We ran optB88-vdW//rev-vdW-DF2 on SiCl2CH2CHCH2(a) → SiClCH2CHCH2(a) + Cl(a) on the Si-terminated (111) face of NiSi2 (remark: not checked against measurements) and found that its reaction energy for separately adsorbed reactants and products is -0.07 eV.
When the aqueous cleavage of the Si-Si bond of Si(SiH3)2(OH)-SiH3 (a cluster model of silicon) by NH3 (3 further explicit waters, etchant at 1 mol/L, direct path with no adduct) is calculated with PBE0-D3(BJ)/SMD//B3LYP-D4 (remark: this method missed its lab check; the change with temperature is unreliable), the log10 of the pseudo-first-order Eyring rate constant per bond in s⁻¹ at 80 °C and 1 mol/L etchant is -6.8.
When Ce substituting for Pb in Pb2ZrTiO6 (space group R3m, #160) (substitutional site 3a, coordination number 9 with O ligands, mean bond length at the site 2.77 Å) is calculated with DD-RSH-CAM, the nearest-neighbour Ce–O distance, charge state +2 is 2.14 Å, the off-centre displacement of the Ce atom at charge +2 is 0.58 Å, the nearest-neighbour Ce–O distance, charge state +1 is 2.44 Å, the off-centre displacement of the Ce atom at charge +1 is 0.12 Å, the nearest-neighbour Ce–O distance, charge state 0 is 2.43 Å and the off-centre displacement of the Ce atom at charge 0 is 0.15 Å.
We ran DFT (LDA) on charge-compensated Ga-doped tetragonal Hf0.5Zr0.5O2 (P42/nmc) with Ga on 6.25% of cation sites and vacancies on 1.56% of O sites (relaxed lattice parameters and positions (zero stress), one Hf15Zr15Ga2O63 SQS, no configurational averaging) (remark: not checked against measurements) and found that its calculated electronic band gap (counting any defect levels) is 4.1 eV.
We ran RPBE//r2SCAN+rVV10 on the reaction Zr(acac)3* + F* → Zr vacancy + ZrF(acac)3(g) at a top Zr atom (originally bonded to 6 F) on β-ZrF4(100) (1.54 nm² cell) (remark: not checked against measurements; a state may be metastable; crowded by its periodic images) and found that its desorption energy of the etching product is -1.34 eV.
When an N vacancy near the interface of Al2O3 on GaN(0001) (0.9 Å into the GaN from interface 2, the N face, (000-1), of GaN against Al2O3, at a site bonded to 1 Al + 3 Ga) is calculated with DFT-HSE06 (remark: one site in one model), the M_tot (spin) for charge state +2 is 1 μB, the shortest Ga-Ga distance across the vacancy in charge state +2 is 3.42 Å and the maximum Hirshfeld spin moment on a single atom (Ga), charge state +2 is 0.18 μB.
When Si–C bond cleavage in the low-k organosilicate cluster model SiF3–CH3 by OH⁻ with N(CH3)4⁺ in aqueous solution (associative route in 1 M pre-associated etchant with 3 extra explicit solvent waters) is calculated with PBE0-D3(BJ)/SMD//B3LYP-D4 (remark: this method missed its lab check), the ΔG(separated reactants → reactant complex) at 25 °C is 35.0 kJ/mol, the free energy of TS1 (Si–O formation with H transfer) relative to the isolated reactants at 25 °C is 41.9 kJ/mol, the Gibbs energy of the addition intermediate at 25 °C measured from the isolated reactants is -44.9 kJ/mol, the Gibbs energy of the second transition state relative to the separated reactants (Si-O forms, Si-C breaks and H transfer, 25 °C) is 97.7 kJ/mol and the G(product complex) − G(separated reactants) at 25 °C is -139.3 kJ/mol.
When the gas-phase reaction Ru(cyclo[CHCHCHCHN])(EtCp) + Si(NH2)4 → Ru(NHSi(NH2)3)(EtCp) + cyclo[CHCHCHCHNH] (second reactant: a molecular model of an amino group; surface modeled: silicon nitride) is calculated with PBE0-D3(BJ)//ωB97X-D3(BJ) (remark: not checked against measurements; the new group bends back onto the metal, which a surface may not allow), the Δ_rH(298 K) is 102.5 kJ/mol.
When the gas-phase dissociative ionization e⁻ + MgH(tBu) → Mg(tBu)⁺ + H + 2 e⁻ is calculated with ωB97M-V//ωB97X-D3(BJ) (remark: not checked against measurements), the thermochemical threshold E_th(0 K) is 9.11 eV.
We ran rev-vdW-DF2 on the SiBr3CH3 adsorbate on a Mo/Si-terminated (110) slab of tetragonal MoSi2 and found that its change in zero-point vibrational energy (ZPVE) upon adsorption is 0 eV, its net Bader charge of the adsorbate is -0.76 e, its adsorption-induced work function change at a coverage of one adsorbate per 1.25 nm² is 0.00 eV and its highest-frequency harmonic mode of the adsorbate is 3034 cm⁻¹.
When surface-bound CH3C(C)C(CH2)CH2 on aluminum-terminated RuAl(100) is calculated with optB88-vdW//rev-vdW-DF2 (remark: the same calculation in rev-vdW-DF2 missed its lab check), the ΔE_f [CH4(g)/H2(g) reference] is 6.10 eV.
When a Zn atom (bonded to 4 O; 2.64 Å from the defect) at interstitial H (charge -1; as a hydroxyl; nearest metals Zn at 2.5 Å, Zn at 2.5 Å, In at 2.5 Å, Zn at 2.6 Å and Zn at 2.8 Å) in amorphous In-Zn oxide (In:Zn = 1:2) is calculated with DFT-r2SCAN (remark: such values missed their lab check; a learned potential made the glass; metals trap two of the electrons, and in HSE06 such forms are almost never as stable as charge +1), the ⁶⁷Zn quadrupole coupling C_Q (eQV_zz/h) is 25.4 MHz and the quadrupolar asymmetry parameter η_Q is 0.82.
We ran harmonic transition-state theory on RPBE//rev-vdW-DF2 on the Mo(CO)* → Mo* + CO* step on silicon-terminated Mo3Si(110) (remark: an earlier saddle may be higher) and found that its log10(k_f/s⁻¹) at 200 °C is 6.0, its log10(k_f/s⁻¹) at 300 °C is 7.0, its log10(k_f/s⁻¹) at 400 °C is 7.7 and its log10 of the reverse rate constant in s⁻¹ at 300 °C, per site at unit coverages is 8.8.
We ran PBEsol on rescaled r2SCAN geometries on a free-standing 0.64 nm diameter [001] nanowire of Ni2Si (space group Pnma) (21 atoms per repeat, as Ni14Si7, 300 K, current along the wire) (remark: not checked against measurements; very sensitive to the Fermi level) and found that its ballistic conductance G_b is 2.25 G₀, its ballistic conductance per unit cross-sectional area is 0.548 ×10¹⁵ S/m², its per-area ballistic conductance ratio (G/A)/(G/A)_bulk is 0.895 and its ratio of electrical conductivity to that of the bulk for a common constant relaxation time is 0.574.
We ran transition-state theory on optB88-vdW//r2SCAN+rVV10 on the reaction Si-H* + Hacac → Si-acac* + H2 (Hacac = acetylacetone (enol)) on dimerized Si(100)-(2×1) surface saturated with one H atom per dimer atom (1.18 nm² supercell, gas pressure 10 Pa) (remark: r2SCAN+rVV10 missed its lab check on sticking probabilities; a higher saddle may lie on the way) and found that its Arrhenius activation energy of the reaction from the adsorbed state at 250 °C is 1.19 eV, its log10 k_fwd (k_fwd in s⁻¹, adsorbed reactant) at 250 °C is 0.9, its log10 of the reverse rate constant in s⁻¹ at 250 °C is -3.5 and its log10 of the reaction probability per surface collision at 250 °C is -12.1.
We ran r2SCAN+rVV10 on wurtzite AlN with Sc on 41.7% of the cation sites, with the dopants filling whole columns along c (stress-free, Al28Sc20N48 cell, uniform polarization reversal through the layered hexagonal structure) (remark: this method missed its lab check; real films switch at far lower fields) and found that its E_c (intrinsic, max. path slope, forward) is 11.5 MV/cm and its backward intrinsic coercive field (maximum-slope estimate from the switching path) is 11.5 MV/cm.